We ran r²SCANh on Zn16Si16As16P15N (space group No. 5) and found that its formation energy is -0.34 eV per atom.
When W7Ni6 intermetallic (space group No. 166) is calculated with r2SCAN, the formation energy is 0.03 eV per atom.
We ran r2SCAN on Y2Co2Cu intermetallic (space group No. 71) and found that its formation energy is -0.11 eV per atom.
We ran r2SCAN on NiAl15Sn8O32 (space group P1) and found that its formation energy is -2.57 eV per atom.
We ran r2SCAN on CsGeVS5 (space group P-1) and found that its formation energy is -0.87 eV per atom.
We ran r2SCAN on NiGe2 (space group Fm-3m) and found that its formation energy is -0.12 eV per atom.
We ran r²SCAN+rVV10 on In4As3S (space group No. 121) and found that its formation energy is -0.34 eV per atom.
We ran r2SCAN on ErNiGe (erbium nickel germanide) (space group No. 62) and found that its formation energy is -0.86 eV per atom.